We ran r2SCAN on P substituting for Si (site 5 of 6) in Sn2Ge2Si3 (P1) (1 in 12) (remark: doubtful) and found that its substitution energy is 0.26 eV.

We ran WC on Lu substituting for Ba in cubic BaF2 (Fm-3m) (1 in 8) (remark: doubtful: it includes the strain energy of another functional's geometry) and found that its substitution energy is 2.67 eV.